Computed values

amorphous InGaZnO$_{4}$ cooled from the melt at 3 K/ps, O atom (neighbours Ga at 1.94 Å (which has 5 O), Zn at 2.01 Å (4 O), In at 2.06 Å (4 O); 2.79 Å from the defect) at an O vacancy (charge 0; the missing O was bonded to 1 Ga and 2 Zn; nearest metals Ga at 1.4 Å, Zn at 1.8 Å, Zn at 1.9 Å, Ga at 2.9 Å and Ga at 3.0 Å), broadening of 1 eV, energy axis shifted so the ZnO peak matches experiment by LAK with a full core hole on r2SCAN geometries (remark: not checked against measurements; a learned potential made the glass) => cross section at the 1st of 3 maxima in the O K-edge NEXAFS spectrum 0.79 Mb, σ$_{peak}$ (O K-edge, 2nd of 3 peaks) 0.87 Mb, oxygen K-edge X-ray absorption cross section at peak 3 of 3 0.45 Mb
amorphous indium gallium oxide with an atomic In:Ga ratio of 1:1, O atom (neighbours In at 2.12 Å (which has 5 O), In at 2.19 Å (6 O), In at 2.22 Å (6 O), Ga at 2.22 Å (5 O)), melt-quench model no. 2, without defects, 1 eV smearing, energy calibration from the experimental ZnO peak position by r2SCAN with half a core hole (remark: not checked against measurements; a learned potential made the glass) => cross section at the 1st of 2 maxima in the O K-edge NEXAFS spectrum 1.05 Mb, σ$_{peak}$ (O K-edge, 2nd of 2 peaks) 1.05 Mb